First-principles data

r2SCAN run on Ir2Hf2La (#139) finished: resistivity at 300 K = 42.0 μΩ cm
r2SCAN+rVV10 and r2SCAN run on BiMg2SrSb (#156) finished: largest shear thickness coupling k2 = 0.0 %, largest clamped film e31f = 0.01 C/m², largest harvesting figure = 0 GPa
r2SCAN run on SnTiZrO6 (#102) finished: largest shear thickness coupling k2 = 0.1 %, largest clamped film e31f = 0.48 C/m², largest harvesting figure = 0.77 GPa
r2SCAN run on GaAlN2 (I-42d) finished: highest phonon frequency = 844 cm-1, highest longitudinal phonon frequency at gamma = 844 cm-1, mean phonon frequency = 477 cm-1, Debye temperature of the mean phonon frequency = 915 K, widest phonon gap = 65 cm-1, zero point energy = 88.7 meV/atom
HSE06 run on CaFe2O4-type Y2SrO4, 1s core orbital of oxygen finished: binding energy from the valence band top = 526.06 eV
r2SCAN+rVV10 run on MoO3 (#7) (remark: without LO-TO splitting) finished: highest zone-center phonon frequency = 1022 cm⁻¹ [expt.: MoO3 (Pnma): highest zone-centre phonon 1000 cm⁻¹ (298 K, b_u Mo-O1 stretch, infrared spectroscopy)]
HSE06 + spin-orbit coupling run on Zr3Sr2O8 (#12), free holes finished: Seebeck coefficient at 600 K (doping 1e+18 per cm³) = 787 μV/K, Seebeck coefficient at 600 K (doping 1e+19 per cm³) = 589 μV/K, Seebeck coefficient at 600 K (doping 1e+20 per cm³) = 392 μV/K, Seebeck coefficient at 600 K (doping 1e+21 per cm³) = 202 μV/K
r2SCAN+rVV10 run on In2MnSeS3 (#1), absolute temperature 600 K finished: frequency below which heat is carried (50%) = 34 cm-1, frequency below which heat is carried (90%) = 61 cm-1
r2SCAN run on AuNa2As (#63) finished: volume = 22.4 Å³ per atom
r2SCAN+U+rVV10 run on Mn3PdO8 (R-3m), at 600 K finished: lattice thermal conductivity (a) = 51 W/(m K), lattice thermal conductivity (b) = 51 W/(m K), lattice thermal conductivity (c) = 2.5 W/(m K)
HSE06 + spin-orbit coupling run on Bi2Si2O7 (#12), conduction electrons finished: Seebeck coefficient at 600 K (doping 1e+18 per cm³) = -560 μV/K, Seebeck coefficient at 600 K (doping 1e+19 per cm³) = -363 μV/K, Seebeck coefficient at 600 K (doping 1e+20 per cm³) = -178 μV/K, Seebeck coefficient at 600 K (doping 1e+21 per cm³) = -54 μV/K
r2SCAN run on MgZrO3 (R-3) finished: strongest infrared line = 310 cm-1, strongest infrared line's intensity = 1545 km/mol, total infrared intensity = 4695 km/mol, highest polar longitudinal frequency = 738 cm-1